Calculated properties

| Crystal | Symmetry | Functional | Shear modulus G [GPa] | Elastic modulus [GPa] | Poisson's coefficient ν | Theoretical density [g/cm^3] | Modulus of hydrostatic compression [GPa] | Universal anisotropy index (5G_V/GR + KV/KR − 6) |
|---|---|---|---|---|---|---|---|---|
| CaPtAl₄Ge₂ (calcium platinum aluminum germanide) | #166 | r2SCAN | 40.3 | 103 | 0.28 | 5.11 | 79.0 | 0.45 |
| Ba₄Ru₂WO₁₂ (barium ruthenium tungsten oxide) | #160 | r2SCAN | 60.5 | 154 | 0.27 | 7.12 | 113 | 0.46 |
| ZrTaS₄ (zirconium tantalum sulfide) | #10 | r2SCAN+rVV10 | 30.9 | 75.0 | 0.21 | 5.29 | 34.1 | 4.5 |
| intermetallic V₂Mo₅ | #12 | r2SCAN | 106 | 278 | 0.32 | 9.26 | 253 | 0.46 |
| ethanol (C₂H₆O) | #7 | r2SCAN+rVV10 | 5.3 | 13.7 | 0.29 | 1.12 | 10.1 | 1.2 |
| Zr4RhCu | I422 | r2SCAN | 23.7 | 66.9 | 0.41 | 7.61 | 126 | 0.94 |
| hexagonal ZrRuAs | - | r2SCAN | 87.1 | 228 | 0.31 | 9.01 | 201 | 0.03 |
| Sr₅Ga₂N₄ (strontium gallium nitride) | #64 | r2SCAN | 35.1 | 87.3 | 0.24 | 4.54 | 56.6 | 0.11 |